Computed values

amorphous SiO2 film surface with an areal OH density of 4.1/nm², reaction O-[C4H12NSi]* + MoOCl4 → O-MoCl4(O[C4H12NSi])* at a full inhibitor layer of bis(dimethylamino)dimethylsilane (bound by SiMe2(NMe2)2 + H* → SiC4H12N* + C2H7N; 2.1 per nm²), 1.45 nm² cell by r2SCAN+rVV10 (remark: one patch of a glass that a learned potential made; the slab has a lower form) → Bader charge of the reacting Si atom at the transition state 3.10 e, Bader charge of the reacting Mo atom at the transition state 2.26 e